First-principles data

Crystal; Symmetry; System; Method; Result
H2NiO2; P-3m1; started as C2/m; rev-vdW-DF2; net magnetization 0.40 μB/atom
PdPtGeSi; P21/m; +0.5% biaxial strain in the (001) plane; PET-OMat-S (machine-learned potential); average volume per atom 16.1 Å^3/atom
Au3Bi3In2Sn; P3m1; +2% biaxial strain in the (0001) plane; DFT-PBE; average volume per atom 27.8 Å^3/atom
W2NbMoGe2Si6; Pm; -; DFT-PBE; DOS within ~0.4 eV of EF 0.233 states/eV per atom